A freestanding sheet of C (+2.4% biaxial strain in its plane) was studied in PBEsol, where its frequency of the lowest Γ-point optical mode (negative values denote imaginary frequencies) equals 875.4 1/cm.
Within r2SCAN, trigonal ordered MgS0.5Te0.5 [P3m1, trigonal] is found to have a frequency of the lowest Γ-point optical mode (negative values denote imaginary frequencies) of 67.60 1/cm.
Within MEAM (force field), fluorite-type Al2Pt is found to have a frequency of the lowest Γ-point optical mode (negative values denote imaginary frequencies) of 346.8 1/cm.
hexagonal ReSSe [P63mc, hexagonal] was studied in PBE+D3(BJ), where its frequency of the lowest Γ-point optical mode (negative values denote imaginary frequencies) equals 24.77 1/cm.
Within PET-OMat-S (machine-learned potential), orthorhombic MoO5W [Pmma, orthorhombic] is found to have a frequency of the lowest Γ-point optical mode (negative values denote imaginary frequencies) of -68.39 1/cm.
cubic AlLaO3 [Pm-3m, cubic] (on the lattice of YAlO3) was studied in PBE, where its frequency of the lowest Γ-point optical mode (negative values denote imaginary frequencies) equals 191.5 1/cm.
Within Stillinger-Weber (force field), trigonal Cd6S3SeTe2 [P3m1, trigonal] is found to have a frequency of the lowest Γ-point optical mode (negative values denote imaginary frequencies) of 32.16 1/cm.
Within PET-OMAD-S (machine-learned potential), t-HfO2 (+0.75% biaxial strain in the (001) plane) is found to have a frequency of the lowest Γ-point optical mode (negative values denote imaginary frequencies) of 77.11 1/cm.
Within PBEsol, monoclinic CdMgSe4Zn2 [Pm, monoclinic] is found to have a frequency of the lowest Γ-point optical mode (negative values denote imaginary frequencies) of 37.36 1/cm.
Within PBE, hexagonal Sr [P63/mmc, hexagonal] is found to have a frequency of the lowest Γ-point optical mode (negative values denote imaginary frequencies) of 29.81 1/cm.
rhombohedral BiLiTe2 [R-3m, rhombohedral] was studied in r2SCAN, where its frequency of the lowest Γ-point optical mode (negative values denote imaginary frequencies) equals 41.17 1/cm.
rhombohedral ordered Ge0.25Si0.75 [R3m, rhombohedral] (+2% biaxial strain in the (0001) plane) was studied in PBEsol, where its frequency of the lowest Γ-point optical mode (negative values denote imaginary frequencies) equals 88.95 1/cm.
trigonal ordered MoS0.75Te1.25 [P3m1, trigonal] was studied in rVV10, where its frequency of the lowest Γ-point optical mode (negative values denote imaginary frequencies) equals 16.40 1/cm.
A freestanding sheet of PbSe (-1% biaxial strain in its plane) was studied in PBEsol, where its frequency of the lowest Γ-point optical mode (negative values denote imaginary frequencies) equals 37.62 1/cm.
Al3PAs2 [Imm2] was studied in GFN1-xTB (tight binding), where its frequency of the lowest Γ-point optical mode (negative values denote imaginary frequencies) equals 67.69 1/cm.
Within optB88-vdW, SnGeSeTe [Pmn21] is found to have a frequency of the lowest Γ-point optical mode (negative values denote imaginary frequencies) of 14.67 1/cm.